Calculations on the band of the O-H stretch of OH bonded to Si (one mode per cell) at the reacting site before the step O-SiMe3* + SiCl4 → O-SiCl3* + SiMe3Cl (earlier: SiMe3(NMe2) binds at O-H and loses NMe2 as HNMe2) on hydroxylated α-cristobalite SiO₂(101) (single silanols, 4.9 OH/nm²) (1.6 nm² surface cell) with HSE06-D3(BJ) (remark: such values missed their lab check in r2SCAN+rVV10) yield a vibrational frequency in the harmonic approximation of 3856 cm-1.